First-principles data

VMgAsO2F8 (space group #8) by r²SCAN+D3(BJ) -> calculated smallest direct gap 2.505 eV
Rb2OsO2F4 (space group C2/m), +1.5% shear strain between [010] and [100] by PBEsol -> energy relative to the unstrained cell 0.171 meV/atom, shear stress 0.223 GPa
Al2Cu2Pd2ZrHf (space group #115) by WC -> formation energy -0.63 eV per atom
LiCsGeF6 (space group #149), constrained to the RbLiGeF6 lattice by B3LYP+SOC -> calculated band gap 8.58 eV
CdScRbBr6 (space group #149) by r²SCAN -> static dielectric constant 7.2
Al6GaAs5Sb2 (space group #160) by PBEsol -> calculated band gap 0.15 eV
Tl7InS4 (space group P3m1) by PBEsol (remark: doubtful: it relaxed to a cell whose proportions differ from the given one's by over 8%) -> bulk modulus 23 GPa
cadmium silicon phosphide (CdSiP2) (space group #122), +2% (100) biaxial strain, out-of-plane dimension fixed by r²SCAN (remark: without LO-TO splitting) -> highest zone-center phonon 452 cm⁻¹
calcium hexafluoroplumbate (CaPbF6) (space group #148) by PBEsol (remark: doubtful: it relaxed to a cell whose proportions differ from the given one's by over 8%) -> electron effective mass 1.02 electron masses
Al4TiO8 (space group C2/m) by HSEsol -> volume 10.0 Å³ per atom
AlTi7N2 (space group #225) by PBEsol -> volume 13.9 Å³ per atom
BiAgRb2 (space group #63) by HSE06 -> calculated smallest direct gap 1.250 eV
Al2Ga2In3Sb7 (space group #119) by PET-MAD-S 1.6+D3(BJ) (machine-learned potential) -> elastic constant C44 31.80 GPa, Poisson's ratio (Hill average) 0.285, Vickers hardness (empirical estimate) 3.620 GPa, longitudinal speed of sound in a polycrystal 3.881 km/s, transverse speed of sound in a polycrystal 2.126 km/s, elastic Debye temperature 224.4 K
lanthanum yttrium oxide (LaYO3) (space group #12) by LDA -> volume 14.3 Å³ per atom
In2GeF4 (space group #139) by r²SCAN+rVV10 -> formation energy -1.90 eV per atom
ScZrNi2 (space group Fm-3m) by LDA -> density of states within about 0.2 eV of the Fermi level 0.855 states/eV per atom, mean Fermi velocity 3.840 10⁵ m/s
Er2BiN2 (space group I4/mmm) by PBEsol -> density 10.25 g/cm³, mean distance to the nearest neighbour 2.458 Å, lattice constant a 4.086 Å, lattice constant c 11.09 Å, mean distance from the N site to its 4 nearest neighbours 2.212 Å
TiCrSi3C5 (space group #156), under biaxial strain of -1% in the (0001) plane by HSE06 -> magnetic moment 0.20 μB per atom
B3 magnesium selenide, at p = 1.5 GPa by r²SCAN -> volume 25.5 Å³ per atom
Sn4Cu (space group #68), [010] axis strained by +2%, remaining dimensions unchanged by HISS (remark: doubtful) -> energy relative to the unstrained cell 3.308 meV/atom
Rb2PdS2 (space group Immm), +1% uniaxial strain along [100], other dimensions held by r²SCAN -> lowest optical phonon at the zone centre (negative if imaginary) 56.99 cm⁻¹, mean electronic relative permittivity 5.119, long-wavelength refractive index (mean over directions) 2.262
MgAs4 (space group #14) by PET-MAD-S 1.6+D3(BJ) (machine-learned potential) -> shear modulus (Hill average) 30.60 GPa, Young's modulus (Hill average) 74.68 GPa, highest zone-centre vibration of the computed cell 285.8 cm⁻¹, Poisson's ratio (Hill average) 0.220, longitudinal speed of sound in a polycrystal 4.230 km/s, transverse speed of sound in a polycrystal 2.534 km/s
MgCdSSe (space group #25) by evGW@r²SCAN -> calculated band gap 3.42 eV
ZnRhSc2 (space group #225) by PET-OMAD-S (machine-learned potential) -> bulk modulus 112 GPa